First-principles data

With r²SCAN, we obtain for a sheet of Mo3Se5Te (Cm) (2 layers) (remark: doubtful) an electron affinity χ of 3.77 eV.
With PBE+D3, we obtain for a two-dimensional (2D) nanosheet of t-BaSnF4 (2-layer slab) a VBM depth below vacuum of 5.59 eV.
Calculations on a (110)-oriented Li$_2$ClF surface (P4/mmm) (7.2 Å thin film) with PBEsol+D3(BJ) (remark: doubtful: the cells may differ in a second way, such as a distortion that only some of them made, so their differences needn't come from the stated change) yield an electron affinity χ of 0.50 eV.
Calculations on a (010)-oriented α-PbO2-type TiO$_2$ surface (11.2 Å thin film) with GGA-PBE yield a γ$_{surf}$ of 0.80 J/m². In experiments on TiO2 (rutile, P42/mnm), the mean surface energy is 2.2 J/m² (calorimetry).
With GGA-PBE, we obtain for Co substituting for Fe in InFeO3 (R32) (1 in 8) a total spin moment m$_s$ of the cell of 1 μB and a maximum local spin moment of 3.807 μB.
With GGA-PBEsol, we obtain for cesium rubidium hydride (CsRb$_3$H$_4$) (Pm$\bar{3}$m) a lattice constant a of 6.013 Å.
With r²SCAN, we obtain for a neutral Mo vacancy in TaW2Mo2N5 (P-6m2) (40-atom cell, from the pure elements) an E$_f$ of -0.83 eV.
With r²SCAN+SOC, we obtain for a sheet of yttrium bromide (YBr) (P$\bar{3}$m1) (1 layer thick) (remark: doubtful: it includes the strain energy of another functional's geometry) an enthalpy of formation of -1.43 eV atom⁻¹.
With r²SCAN+rVV10, we obtain for a neutral F vacancy in rutile MnF2 (P42/mnm) (24-atom cell) a total spin moment m$_s$ of the cell of 1 μB and a maximum local spin moment of 4.267 μB.
With r²SCAN, we obtain for a (0001)-oriented β-Si$_3$N$_4$ surface (7.3 Å thin film) a VBM depth below vacuum of 6.00 eV.
With GGA-PBEsol, we obtain for Ni substituting for Rh in Rh2O3 (R-3c) (1 in 16) a total spin moment m$_s$ of the cell of 1.066 μB and a maximum local spin moment of 0.979 μB.
With HSE06@PBE, we obtain for a neutral O interstitial in Ga2AlAs3 (Cm) (under -1.6% of biaxial strain in the (10-10) plane ({211} on the underlying cubic axes), 24-atom cell) a theoretical largest gap near E$_F$ of 1.347 eV and a theoretical electronic gap between occupied and empty levels of 1.347 eV.
With GGA-PBE, we obtain for a (100) film of Pd2Au3 (about 8 Å thick ({211} on the underlying cubic axes)) an E$_{vac}$ − E$_F$ of 5.03 eV.
Calculations on a sheet of SnBiSbTe4 (R3m) (2 layers) with rev-vdW-DF2 (remark: doubtful) yield a VBM depth below vacuum of 5.03 eV.
Calculations on the (11-20) surface of Cd4HgS5 (R3m) (4.1 Å film) with GGA-PBEsol yield an electron affinity χ of 3.98 eV.
With PET-MAD-S 1.6 (machine-learned potential), we obtain for a (001)-oriented orthorhombic SnF$_2$ surface (12.4 Å thin film) (remark: doubtful: the cells may differ in a second way, such as a distortion that only some of them made, so their differences needn't come from the stated change) a γ$_{surf}$ of 0.12 J/m².
Calculations on the point defect Fe$_{Zn}$ (site 2 of 4) in magnesium zinc oxide (MgZnO$_2$) (Cm) (doped with 25% iron) with GGA-PBE yield a unit cell dimension b of 3.314 Å, a lattice constant c of 5.704 Å, an avg. dopant–NN distance (4 neighbors) of 2.003 Å and a ΔV/V (per-atom volumes) of 0.369 %.
With GGA-PBEsol, we obtain for the (010) surface of scandium vanadium silicide (ScVSi$_2$) (Pmc2$_1$) (10.1 Å thin film) a density of states within about 0.2 eV of the Fermi energy of 0.817 states/eV per atom.
Calculations on a sheet of WSSe (R3m) (4L) with LDA (remark: doubtful) yield a VBM depth below vacuum of 5.84 eV.
Calculations on RuSnSr2O6 (I4/m) with TPSS yield a density of states within about 0.4 eV of the Fermi energy of 0.326 states/eV per atom, a spin polarisation in the vicinity of the Fermi level of -93.69 % and a maximum local spin moment of 1.394 μB.
Calculations on the (001) surface of rock-salt InP (Fm-3m) (13.6 Å film) with GGA-PBE yield a density of states within about 0.2 eV of the Fermi energy of 0.572 states/eV per atom.
With HSEsol, we obtain for a sheet of W$_2$Mo$_2$Se$_7$Te (Pm) (2L) (remark: doubtful) an electron affinity χ of 3.95 eV.
With LDA, we obtain for yttrium lutetium nitride (YLuN$_2$) (P4/mmm) an alloy formation enthalpy from the Fm$\bar{3}$m parent compounds YN and LuN of 19.77 meV/atom.
Calculations on the neutral point defect V$_{P}$ (next to 6 Ag and 3 Ca) in calcium silver phosphide (CaAgP) (P$\bar{6}$2m) (27-atom simulation cell) with BLYP yield a theoretical electronic gap between occupied and empty levels of 0.000 eV.
With GGA-PBEsol, we obtain for ZnZrO3 (R3c) a theoretical largest gap near E$_F$ of 3.669 eV and a theoretical electronic gap between occupied and empty levels of 3.669 eV.
Calculations on the (001) surface of cesium silver chloride (CsAgCl$_2$) (Cmcm) (8.7 Å thin film) with GGA-PBE yield a γ$_{surf}$ of 0.11 J/m².
With GGA-PBE, we obtain for Cl substituting for O (site 4 of 4) in GeSi3O8 (Pmmm) (12.5% Cl) (remark: doubtful) a unit cell dimension b of 8.116 Å.
With PBE+D3(BJ), we obtain for Ta-site vanadium in TaWS$_3$Se (P3m1) (1-in-4 replacement) a lattice constant a of 3.243 Å, a lattice constant c of 12.13 Å, an avg. dopant–NN distance (6 neighbors) of 2.390 Å and a ΔV/V (per-atom volumes) of -1.332 %.
With GGA-PBE, we obtain for the (11$\bar{2}$0) surface of indium aluminum antimonide (InAl$_4$Sb$_5$) (R3m) (4.5 Å thin film) a VBM depth below vacuum of 5.06 eV.
Calculations on Mo4S3Se2Te3 (P3m1) with PBE+D3(BJ) yield a lattice constant a of 3.302 Å and a lattice constant c of 25.59 Å.
With GGA-PBE, we obtain for the (11$\bar{2}$0) surface of zirconium titanium carbide (ZrTiC$_2$) (R$\bar{3}$m) (9.6 Å thin film) a theoretical energy gap of 0.00 eV.
With LDA, we obtain for a (110)-oriented B2 LiAg surface (11.2 Å thin film) an E$_{vac}$ − E$_F$ of 3.79 eV.